Relaxed structures from a DFT study of Co on Hf's site in HfSiO4 (I41/amd)

They can include metastable forms and reference structures, such as a clean host or a free molecule. Learned potentials proposed many of the starting structures, and made any amorphous part.

A periodic cell (CoHf29O120Si30, charge -2, net moment 3 μB), relaxed in DD-r2SCAN (26.9% exact exchange):
180
Lattice="9.8282 3.2761 8.9057 3.2761 -9.8282 -8.9057 -3.2761 9.8282 -8.9057" pbc="T T T"
O 0.003 1.225 -15.921
Si 0.001 0.026 -14.848
O 1.199 -3.273 -14.43
O 1.209 0.013 -13.779
Hf 3.277 -0.012 -13.351
Si -0.003 3.271 -13.358
O 3.276 -2.075 -12.981
O 3.282 2.063 -12.936
O -0.001 2.065 -12.284
O -0.006 4.472 -12.279
Si 3.275 -3.283 -11.892
Hf 0.007 -0.007 -11.873
Si 3.275 3.272 -11.872
O 2.073 -0.026 -11.46
O 4.48 -0.027 -11.46
O -2.07 6.556 -11.444
O 2.01 -3.288 -10.937
O 4.541 -3.289 -10.936
O 2.065 3.281 -10.809
O 4.485 3.282 -10.808
Si 3.274 -6.544 -10.387
Si 3.277 -0.047 -10.368
Hf -0.009 3.274 -10.394
Hf 6.552 3.276 -10.39
O 6.567 -1.192 -9.983
O 0 1.212 -9.97
O 6.547 1.214 -9.972
O -0.005 5.344 -9.97
O 3.274 -7.786 -9.354
O 3.276 1.219 -9.36
O 3.276 -5.383 -9.298
O 3.276 -1.204 -9.273
O 3.278 5.336 -9.316
Co 3.276 -3.36 -8.994
Hf 3.28 -9.811 -8.9
Si 6.552 0.003 -8.905
Hf 3.272 3.249 -8.903
Si -0.001 6.554 -8.907
O 1.199 -3.26 -8.525
O 5.351 -3.259 -8.525
O 1.198 3.272 -8.494
O 5.347 3.276 -8.488
O 7.759 3.278 -8.488
O 5.355 -6.563 -7.828
O 1.191 0.017 -7.825
O 5.359 0.018 -7.826
O 7.764 0.001 -7.843
O -1.21 6.558 -7.841
O 1.208 6.551 -7.842
Hf 3.275 -6.479 -7.443
Si 6.513 -3.272 -7.435
Hf 3.276 -0.065 -7.441
Si -0.011 3.271 -7.429
Si 6.553 3.278 -7.419
Hf 3.278 6.543 -7.418
O 3.274 2.061 -7.026
O 9.829 2.081 -6.999
O 3.276 4.476 -7
O 3.275 -4.511 -6.921
O 3.276 -1.946 -6.784
O 6.534 -4.48 -6.351
O -0.018 2.071 -6.354
O -0.005 4.483 -6.371
O 6.543 4.485 -6.352
O 0.004 8.622 -6.365
O 6.533 -2.071 -6.344
O 6.566 2.074 -6.35
Hf 6.542 -6.548 -5.936
Si 3.275 -3.27 -5.93
Hf 0.013 -0.002 -5.934
Hf 6.542 -0.002 -5.935
Si 3.277 3.254 -5.946
Hf -0.001 6.552 -5.936
Hf 6.557 6.56 -5.938
O 4.49 -6.568 -5.503
O 8.618 0.002 -5.532
O 2.051 0.068 -5.488
O 4.505 0.068 -5.488
O 2.076 6.548 -5.525
O 8.608 6.535 -5.502
O 4.485 6.553 -5.532
O 8.614 -3.286 -4.875
O 2.068 3.261 -4.877
O 4.485 3.254 -4.875
O 8.621 3.299 -4.874
O 2.071 9.829 -4.871
O 2.07 -3.302 -4.83
O 4.48 -3.303 -4.83
Hf 6.537 -3.278 -4.456
Si 3.278 0.018 -4.454
Si 9.818 0.002 -4.452
Hf -0.003 3.281 -4.456
Hf 6.553 3.276 -4.452
Si 3.284 6.549 -4.452
O -0.001 5.341 -4.08
O 6.555 -5.349 -4.034
O 6.563 -1.208 -4.029
O -0.018 1.209 -4.029
O 6.582 1.211 -4.025
O 6.532 5.344 -4.031
O 6.534 7.759 -4.03
O 9.831 -5.345 -3.386
O 3.28 -1.2 -3.39
O 9.794 -1.218 -3.406
O 3.278 1.21 -3.362
O 9.798 1.221 -3.404
O 3.308 5.329 -3.407
O 3.305 7.768 -3.404
Hf 3.275 -3.278 -2.977
Hf 9.828 -3.266 -2.972
Si -0.001 0 -2.966
Si 6.576 0 -2.96
Hf 3.271 3.282 -2.969
Si 6.527 6.552 -2.961
Hf 3.272 9.818 -2.969
O 7.758 -3.289 -2.551
O 11.897 -3.271 -2.563
O 1.203 3.278 -2.564
O 5.346 3.267 -2.553
O 7.759 3.288 -2.553
O 5.344 9.841 -2.551
O 5.344 -3.28 -2.538
O 1.21 -0.008 -1.903
O 5.357 -0.001 -1.903
O 7.773 -0.004 -1.884
O 5.329 6.553 -1.886
O 7.747 6.551 -1.905
Si 6.556 -3.286 -1.479
Hf 3.284 0.003 -1.489
Hf 9.891 0.003 -1.459
Si 6.552 3.276 -1.485
Hf 3.211 6.555 -1.459
Si 6.547 9.836 -1.479
O 9.831 -4.488 -1.066
O 3.279 -2.066 -1.068
O 9.818 -2.08 -1.077
O 3.276 2.066 -1.059
O 9.812 2.083 -1.076
O 3.285 4.473 -1.075
O 6.556 -2.077 -0.413
O 6.553 2.069 -0.417
O 6.549 4.482 -0.417
O 6.548 8.626 -0.414
O 6.549 11.041 -0.409
Si 9.829 -3.277 -0.002
Hf 6.575 -0.004 -0.002
Si 3.277 3.278 0.002
Si 9.826 3.278 0.002
Hf 6.527 6.555 -0.003
O 2.076 0.002 0.414
O 4.492 0.003 0.412
O 8.611 0.001 0.448
O 8.61 6.549 0.41
O 4.491 6.553 0.448
O 8.617 -3.276 1.063
O 11.024 -3.289 1.075
O 4.488 3.281 1.067
O 8.613 3.274 1.065
Si 3.285 0.006 1.481
Si 9.866 0.005 1.47
Hf 6.552 3.276 1.486
Hf 6.548 9.836 1.489
O 6.547 -1.211 1.903
O 6.545 1.209 1.903
O 6.556 5.343 1.901
O 6.553 7.763 1.902
O 9.844 -1.203 2.555
O 3.287 1.209 2.552
O 9.847 1.206 2.56
Si 6.555 -0.001 2.968
Si 6.545 6.552 2.966
O 5.344 3.279 3.386
O 7.759 3.272 3.385
O 7.763 0.007 4.032
O 7.754 6.553 4.032
Hf 9.841 0 4.449
Si 6.552 3.276 4.453
O 9.83 2.069 4.872
O 6.547 2.068 5.52
O 8.618 3.263 7.004

A periodic cell (CoHf29O120Si30, charge -1, net moment 4 μB), relaxed in r2SCAN:
180
Lattice="9.8719 3.2906 8.956 3.2906 -9.8719 -8.956 -3.2906 9.8719 -8.956" pbc="T T T"
O 0.005 1.23 -16.014
Si 0.001 0.018 -14.931
O 1.203 -3.287 -14.515
O 1.215 0.014 -13.853
Hf 3.292 -0.021 -13.431
Si -0.001 3.287 -13.428
O 3.291 -2.081 -13.058
O 3.291 2.06 -13.009
O -0.001 2.073 -12.351
O -0.001 4.501 -12.349
Si 3.29 -3.291 -11.949
Hf 0.003 -0.01 -11.94
Si 3.287 3.274 -11.937
O 2.078 -0.057 -11.514
O 4.502 -0.055 -11.515
O -2.079 6.588 -11.509
O 2.005 -3.291 -11.009
O 4.576 -3.291 -11.009
O 2.073 3.273 -10.859
O 4.502 3.273 -10.859
Si 3.291 -6.479 -10.426
Si 3.289 -0.102 -10.426
Hf -0.014 3.284 -10.446
Hf 6.581 3.29 -10.447
O 6.586 -1.208 -10.038
O -0.002 1.213 -10.029
O 6.577 1.218 -10.029
O -0.003 5.365 -10.024
O 3.291 -7.733 -9.378
O 3.289 1.152 -9.378
O 3.294 5.346 -9.369
O 3.291 -5.284 -9.317
O 3.29 -1.298 -9.317
Hf 3.295 -9.837 -8.959
Si 6.578 -0.001 -8.957
Hf 3.285 3.255 -8.959
Si -0.001 6.581 -8.949
Co 3.29 -3.291 -8.736
O 1.259 -3.29 -8.569
O 5.321 -3.292 -8.569
O 1.206 3.277 -8.542
O 5.365 3.281 -8.538
O 7.796 3.299 -8.538
O 5.372 -6.581 -7.874
O 1.208 -0.001 -7.874
O 5.368 -0.001 -7.875
O 7.793 0.001 -7.882
O -1.218 6.585 -7.88
O 1.217 6.577 -7.88
Hf 3.291 -6.547 -7.471
Si 6.522 -3.293 -7.474
Hf 3.289 -0.034 -7.471
Si -0.013 3.284 -7.468
Si 6.581 3.29 -7.462
Hf 3.293 6.57 -7.46
O 3.285 2.061 -7.058
O 3.291 -4.514 -6.978
O 3.29 -2.067 -6.978
O 9.874 2.092 -7.05
O 3.287 4.489 -7.05
O 6.546 -4.505 -6.383
O 6.546 -2.082 -6.385
O -0.01 2.073 -6.389
O 6.585 2.075 -6.388
O -0.006 4.502 -6.4
O 6.577 4.506 -6.388
O 0.005 8.66 -6.4
Hf 6.577 -6.583 -5.967
Hf 0.003 0.001 -5.967
Hf 6.577 -0.006 -5.971
Si 3.288 3.272 -5.975
Hf -0.001 6.581 -5.965
Hf 6.584 6.587 -5.971
Si 3.29 -3.291 -5.931
O 8.651 0.001 -5.57
O 2.087 6.577 -5.559
O 4.511 6.58 -5.57
O 4.507 -6.588 -5.543
O 2.073 0.006 -5.543
O 4.507 0.004 -5.544
O 8.655 6.577 -5.544
O 2.077 -3.29 -4.856
O 4.504 -3.291 -4.856
O 8.649 -3.302 -4.901
O 2.074 3.277 -4.897
O 4.506 3.27 -4.903
O 8.655 3.311 -4.903
O 2.081 9.876 -4.895
Hf 6.58 -3.296 -4.474
Si 3.291 0.003 -4.472
Si 9.858 0.001 -4.482
Hf -0.003 3.312 -4.475
Hf 6.581 3.291 -4.478
Si 3.303 6.58 -4.482
O 6.581 -5.378 -4.053
O 6.593 -1.219 -4.057
O -0.001 1.23 -4.053
O 6.593 1.211 -4.059
O -0.001 5.371 -4.102
O 6.568 5.37 -4.059
O 6.568 7.8 -4.057
O 9.872 -5.366 -3.399
O 3.291 -1.211 -3.393
O 9.828 -1.226 -3.427
O 3.29 1.217 -3.395
O 9.828 1.227 -3.426
O 3.334 5.354 -3.426
O 3.334 7.807 -3.427
Hf 3.29 -3.291 -2.966
Hf 9.875 -3.281 -2.984
Si 0.002 0.016 -2.981
Si 6.601 -0.003 -2.978
Hf 3.287 3.301 -2.984
Si 6.56 6.584 -2.978
Hf 3.287 9.862 -2.984
O 5.369 -3.298 -2.553
O 7.797 -3.307 -2.567
O 11.95 -3.236 -2.558
O 1.212 3.347 -2.558
O 5.367 3.283 -2.571
O 7.794 3.298 -2.571
O 5.364 9.888 -2.567
O 1.216 0.018 -1.903
O 5.377 -0.004 -1.91
O 7.807 -0.004 -1.895
O 5.354 6.585 -1.895
O 7.784 6.585 -1.91
Si 6.588 -3.307 -1.485
Hf 3.303 0.006 -1.49
Hf 9.937 -0.001 -1.494
Si 6.581 3.29 -1.494
Hf 3.225 6.582 -1.494
Si 6.574 9.888 -1.485
O 9.875 -4.509 -1.073
O 3.292 -2.075 -1.068
O 9.866 -2.083 -1.082
O 3.292 2.078 -1.073
O 9.862 2.08 -1.08
O 3.299 4.501 -1.08
O 6.59 -2.089 -0.411
O 6.585 2.076 -0.416
O 6.576 4.505 -0.416
O 6.571 8.67 -0.411
O 6.576 11.107 -0.413
Si 9.874 -3.29 -0.001
Hf 6.615 -0.005 -0.002
Si 3.292 3.295 0.001
Si 9.87 3.286 0.001
Hf 6.546 6.586 -0.002
O 2.084 0.013 0.414
O 4.519 0.004 0.412
O 8.686 0.001 0.435
O 4.475 6.58 0.435
O 8.643 6.577 0.412
O 8.659 -3.292 1.074
O 11.084 -3.29 1.081
O 4.507 3.293 1.078
O 8.655 3.288 1.078
Si 3.303 0.007 1.488
Si 9.93 0.003 1.482
Hf 6.581 3.291 1.492
Hf 6.577 9.883 1.496
O 6.588 -1.216 1.909
O 6.585 1.215 1.908
O 6.576 5.366 1.908
O 6.574 7.797 1.909
O 9.906 -1.209 2.571
O 3.299 1.217 2.567
O 9.906 1.215 2.572
Si 6.587 0 2.983
Si 6.575 6.581 2.983
O 5.366 3.291 3.405
O 7.796 3.29 3.405
O 7.803 0.012 4.055
O 7.79 6.577 4.061
Hf 9.872 0.005 4.482
Si 6.581 3.29 4.481
O 9.871 2.087 4.903
O 6.58 2.076 5.557
O 8.66 3.308 7.053

A periodic cell (CoHf29O120Si30, charge -2, net moment 3 μB), relaxed in r2SCAN:
180
Lattice="9.8719 3.2906 8.956 3.2906 -9.8719 -8.956 -3.2906 9.8719 -8.956" pbc="T T T"
O 0.003 1.233 -16.013
Si 0.001 0.026 -14.932
O 1.207 -3.288 -14.513
O 1.217 0.013 -13.855
Hf 3.292 -0.013 -13.426
Si -0.003 3.286 -13.433
O 3.29 -2.083 -13.055
O 3.296 2.07 -13.01
O 0 2.072 -12.352
O -0.006 4.493 -12.346
Si 3.29 -3.299 -11.959
Hf 0.007 -0.007 -11.94
Si 3.29 3.286 -11.939
O 2.081 -0.029 -11.526
O 4.502 -0.03 -11.526
O -2.077 6.585 -11.511
O 2.018 -3.304 -10.992
O 4.561 -3.305 -10.992
O 2.072 3.296 -10.868
O 4.508 3.297 -10.867
Hf -0.009 3.289 -10.453
Si 3.288 -6.575 -10.446
Si 3.291 -0.051 -10.425
Hf 6.581 3.291 -10.449
O 6.596 -1.199 -10.041
O 0.001 1.219 -10.028
O 6.576 1.221 -10.03
O -0.005 5.365 -10.028
O 3.289 -7.823 -9.405
O 3.291 1.225 -9.412
O 3.292 5.357 -9.367
O 3.291 -5.406 -9.349
O 3.29 -1.216 -9.319
Co 3.29 -3.386 -9.057
Si 6.581 0.004 -8.955
Hf 3.287 3.262 -8.954
Si -0.001 6.583 -8.958
Hf 3.295 -9.855 -8.95
O 1.211 -3.273 -8.577
O 5.368 -3.272 -8.577
O 1.205 3.287 -8.544
O 5.369 3.291 -8.538
O 7.796 3.292 -8.538
O 5.377 -6.592 -7.87
O 1.198 0.018 -7.867
O 5.381 0.019 -7.868
O 7.801 0.001 -7.885
O -1.217 6.587 -7.884
O 1.215 6.581 -7.884
Hf 3.29 -6.507 -7.484
Si 6.537 -3.286 -7.478
Hf 3.291 -0.066 -7.483
Si -0.012 3.286 -7.471
Si 6.582 3.293 -7.461
Hf 3.292 6.572 -7.46
O 3.289 2.069 -7.068
O 3.289 -4.528 -6.97
O 9.873 2.088 -7.04
O 3.291 4.498 -7.041
O 3.291 -1.946 -6.817
O 6.561 -4.502 -6.386
O 6.559 -2.078 -6.378
O -0.019 2.078 -6.388
O 6.596 2.081 -6.383
O -0.005 4.506 -6.405
O 6.572 4.507 -6.386
O 0.004 8.659 -6.398
Hf 6.572 -6.576 -5.969
Si 3.29 -3.283 -5.966
Hf 0.013 -0.001 -5.968
Hf 6.57 -0.002 -5.968
Si 3.291 3.268 -5.98
Hf -0.001 6.581 -5.97
Hf 6.586 6.59 -5.971
O 8.654 0.002 -5.565
O 2.082 6.578 -5.557
O 4.507 6.582 -5.565
O 4.512 -6.595 -5.536
O 2.057 0.073 -5.519
O 4.528 0.073 -5.519
O 8.645 6.566 -5.536
O 2.077 -3.32 -4.857
O 4.502 -3.321 -4.857
O 8.649 -3.301 -4.901
O 2.075 3.275 -4.903
O 4.507 3.268 -4.901
O 8.658 3.314 -4.899
O 2.078 9.872 -4.896
Hf 6.565 -3.293 -4.482
Si 3.293 0.019 -4.479
Si 9.862 0.002 -4.477
Hf -0.003 3.295 -4.481
Hf 6.582 3.291 -4.477
Si 3.298 6.578 -4.478
O 6.585 -5.371 -4.06
O 6.592 -1.215 -4.054
O -0.02 1.217 -4.053
O -0.001 5.362 -4.103
O 6.561 5.366 -4.056
O 6.562 7.796 -4.055
O 6.613 1.219 -4.049
O 9.875 -5.367 -3.403
O 3.295 -1.208 -3.409
O 9.839 -1.226 -3.423
O 3.292 1.218 -3.377
O 9.842 1.228 -3.421
O 3.322 5.351 -3.424
O 3.318 7.805 -3.421
Hf 3.29 -3.293 -2.995
Hf 9.871 -3.281 -2.989
Si -0.001 -0.001 -2.983
Si 6.605 0 -2.976
Hf 3.286 3.297 -2.986
Si 6.556 6.581 -2.978
Hf 3.287 9.862 -2.985
O 5.366 -3.295 -2.555
O 7.795 -3.304 -2.567
O 11.947 -3.285 -2.58
O 1.21 3.292 -2.58
O 5.368 3.281 -2.57
O 7.795 3.303 -2.569
O 5.366 9.884 -2.567
O 1.218 -0.008 -1.912
O 5.378 -0.001 -1.912
O 7.81 -0.005 -1.892
O 5.351 6.582 -1.894
O 7.783 6.58 -1.914
Si 6.585 -3.301 -1.487
Hf 3.299 0.003 -1.497
Hf 9.934 0.004 -1.467
Si 6.581 3.29 -1.494
Hf 3.226 6.585 -1.467
Si 6.576 9.879 -1.488
O 9.876 -4.51 -1.074
O 3.294 -2.073 -1.076
O 9.862 -2.087 -1.085
O 3.29 2.073 -1.067
O 9.855 2.09 -1.084
O 3.299 4.495 -1.083
O 6.585 -2.084 -0.414
O 6.582 2.076 -0.417
O 6.578 4.504 -0.417
O 6.577 8.662 -0.414
O 6.579 11.092 -0.41
Si 9.872 -3.292 -0.002
Hf 6.605 -0.004 -0.002
Si 3.291 3.293 0.002
Si 9.87 3.293 0.002
Hf 6.554 6.584 -0.003
O 2.084 0.002 0.415
O 4.515 0.003 0.413
O 8.65 0.001 0.448
O 4.51 6.583 0.448
O 8.646 6.578 0.41
O 8.654 -3.29 1.071
O 11.076 -3.303 1.083
O 4.51 3.296 1.075
O 8.649 3.288 1.073
Si 3.3 0.006 1.489
Si 9.914 0.005 1.478
Hf 6.581 3.29 1.494
Hf 6.577 9.88 1.498
O 6.577 -1.218 1.912
O 6.575 1.216 1.911
O 6.584 5.365 1.91
O 6.581 7.799 1.911
O 9.89 -1.21 2.57
O 3.302 1.216 2.569
O 9.894 1.214 2.576
Si 6.585 -0.001 2.984
Si 6.574 6.582 2.983
O 5.365 3.293 3.403
O 7.795 3.286 3.403
O 7.8 0.007 4.056
O 7.79 6.582 4.056
Hf 9.885 0 4.474
Si 6.581 3.29 4.478
O 9.874 2.076 4.897
O 6.576 2.075 5.553
O 8.654 3.277 7.046
